DFT results

Within HISS, C on O's site near the interface of amorphous Al2O3 on amorphous In3GaZn2O8 (5.3 Å into the amorphous In3GaZn2O8 from interface 1) (remark: one site in one model; a metastable level in HSE06; the glass itself may hold the carrier; includes a wider rearrangement of the stack; the same calculation in HSE06 missed its lab check) is found to have a thermodynamic charge-state transition energy (+5/+4) measured from the valence band top of amorphous In3GaZn2O8 of 0.51 eV. Ga substituting for Hf near the a-HfO2/a-In3GaZn2O8 interface (site in the amorphous HfO2 film, 5.8 Å off interface 2, CN = 6 (O)) was studied in HSE06 (remark: one site in one model; a metastable level; this method missed its lab check), where its thermodynamic charge-state transition energy (0/-1) measured from the valence band top of amorphous In3GaZn2O8 equals 1.01 eV, its trap depth below the conduction band of amorphous In3GaZn2O8, 0/-1 transition equals 1.25 eV, its thermodynamic charge-state transition energy (0/-1) measured from the valence band top of amorphous HfO2 equals 0.92 eV and its trap depth below the conduction band of amorphous HfO2, 0/-1 transition equals 4.64 eV.